| compound | space group | system | theory | result |
|---|---|---|---|---|
| Ba2 Co3 P3 | Immm | - | MACE-MPA-0 (machine-learned potential) | Hill-averaged shear modulus G_H 34.37 GPa; Young's modulus (Voigt–Reuss–Hill average) 87.96 GPa; ν (Hill average) 0.280; longitudinal wave velocity of the polycrystalline aggregate 4.483 km/s; transverse wave speed c_T in a polycrystalline solid 2.480 km/s; θ_D from elastic constants 301.9 K |
| Au1 I6 Na1 | P-1 | - | DFT-r2SCAN | K_0 7 GPa |
| Ta7Mo | I4/mmm | +1% biaxial strain in the (001) plane | DFT-r2SCAN | volume per atom 18 Å3/atom |
| Cd3 Mg1 Te4 | I-42m | - | PET-OMat-S (machine-learned potential) | volume per atom 36 Å3/atom |
| Li1 O6 Os1 Sc2 | P2_1/c | +0.5% (001) biaxial strain | DFT-r2SCAN | volume per atom 11 Å3/atom |
| WCo2 | Fd-3m | spins ferromagnetic | LDA (VWN) | calculated VBM–CBM gap 0.0 eV |
| C2 Sc4 Se1 Sn1 | P-6m2 | - | MN15-L | electronic DOS in a window of about ±0.2 eV centered on the Fermi energy 0.199 states/eV per atom |
| Al3 Ni1 Ru2 | P4/mmm | ε_[001] = -1.6%, uniaxial | DFT-PBEsol | volume per atom 13 Å3/atom |
| Pt2Ti3Si4 | P3m1 | - | r2SCAN+rVV10 | ΔE_f -0.5 eV/atom |
| Co4 Ni1 | Immm | +0.8% (100) biaxial strain | BEEF-vdW | volume per atom 11 Å3/atom |
| Al3 As2 B1 P2 | Pm | - | HSE06@PBE | calculated direct gap E_g,dir 1.404 eV |
| F1 Li6 O5 P1 | F-43m | - | DFT-r2SCAN | volume per atom 10 Å3/atom |
| La2Au4Zn2AlGa | C222 | +3.6% shear strain between [100] and [010] | r2SCAN+SOC | ΔE vs. the undeformed cell 2.972 meV atom⁻¹; shear component of the stress tensor 1.258 GPa |
| Rh3 Sb1 Zn2 | P-3m1 | ε_[11-20] = -2.4%, uniaxial | LAK | electronic DOS in a window of about ±0.2 eV centered on the Fermi energy 0.349 states/eV per atom |
| Cd7 Se3 Te4 | R3m | - | PBEsol+D3 | volume per atom 30 Å3/atom |
| Co4 Mo1 Nb1 Ru2 | Cmmm | - | SevenNet-0 (machine-learned potential) | Hill-averaged shear modulus G_H 44.13 GPa; Young's modulus (Voigt–Reuss–Hill average) 124.4 GPa; ν (Hill average) 0.409; longitudinal wave velocity of the polycrystalline aggregate 5.325 km/s; transverse wave speed c_T in a polycrystalline solid 2.090 km/s; θ_D from elastic constants 300.9 K |